crystal	space group	case	method	work function [eV]
(0001) Zr$_{3}$N$_{2}$Se$_{2}$ surface	P6$_{3}$/mmc	-	r²SCAN	5.31
(0001) Ba$_{3}$Pd$_{2}$ surface	P6$_{3}$/mmc	-	r²SCAN	2.20
(211) Hf$_{2}$ReRh surface	Fm$\bar{3}$m	-	r²SCAN	3.69
Ir2CuB(10-11)	P6_3/mmc	-	r²SCAN	5.26
(001) Ti$_{2}$NbAu$_{2}$ surface	I4/mmm	-	r2SCAN+rVV10	4.57
Ta2C	P63mc	(10-10) surface	GGA-PBEsol	4.34
ScTi8O6	P2/c	(32-1) surface	r²SCAN	3.40
(100) CrV$_{2}$O$_{5}$ surface	Cmcm	-	r²SCAN	4.18
(010) ZrIr surface	Cmcm	-	r²SCAN	3.96
(100) Sr$_{2}$Pd$_{2}$In surface	C2/c	-	r2SCAN+rVV10	2.81
Ta4N5	I4/m	(310) surface	r²SCAN	3.14
(10$\bar{1}$1) Pt$_{3}$AuPb$_{4}$ surface	P$\bar{3}$m1	-	r²SCAN	4.15
(11$\bar{2}$0) Ir$_{3}$Si$_{2}$ surface	P$\bar{3}$m1	-	r²SCAN	5.11
(001) BaLaNiPd surface	Pmmn	NSP calculation	r2SCAN+rVV10	2.06
(123) Y$_{3}$Cu$_{2}$Al$_{9}$ surface	Immm	-	r²SCAN	4.13
(101) ScZrCo$_{2}$Si$_{2}$ surface	P2$_{1}$/m	-	r²SCAN	3.42
(100) ordered HfGe$_{0.5}$Si$_{1.5}$ surface	Amm2	-	r²SCAN	4.44
Ti4N5	P-1	(100) surface	r²SCAN	3.77
(0001) In$_{2}$Zr$_{6}$C$_{3}$S$_{6}$ surface	R$\bar{3}$	-	r²SCAN	4.26
(017) VW$_{2}$B$_{4}$ surface	Immm	-	r²SCAN	4.52
YOsIr	Imma	(103) surface	r²SCAN	3.99
(001) rock-salt yttrium monosulphide surface	Fm$\bar{3}$m	-	r2SCAN+rVV10	2.32
(107) Rh$_{3}$Cu$_{2}$Al$_{4}$ surface	I4/mmm	-	r²SCAN	4.78
Y4Hf6Ga2N5	C2/m	(201) surface	GGA-PBEsol	3.60